Within r2SCAN+rVV10, amorphous Si88P12 oxide (remark: a learned potential made the glass; this method failed its lab check; its conductivities tend to be low) is found to have an AF thermal conductivity at 100 K of 0.468 W/m-K, an AF thermal conductivity at 150 K of 0.650 W/m-K, an AF thermal conductivity at 200 K of 0.777 W/m-K, an AF thermal conductivity at 250 K of 0.870 W/m-K, an AF thermal conductivity at 400 K of 1.04 W/m-K and an AF thermal conductivity at 500 K of 1.10 W/m-K. silicon oxynitride glass (SiO₀.₉₅₉N₀.₆₉₄) was studied in r2SCAN+rVV10 (remark: a learned potential made the glass; the cells have voids), where its density d equals 2.54 g/cm³. Within r2SCAN+rVV10, Ta₀.₅₈Si₀.₁₉Ti₀.₁₆Hf₀.₀₇Ox glass (remark: a learned potential made the glass) is found to have a specific heat capacity in the harmonic approximation at 500 K of 0.423 J/(g K) and a specific heat capacity in the harmonic approximation at 600 K of 0.440 J/(g K). Within r2SCAN, Ta₀.₇₁Hf₀.₂₁Nb₀.₀₈Ox glass (remark: a learned potential made the glass) is found to have a total dielectric constant (electronic + ionic) of 19.216.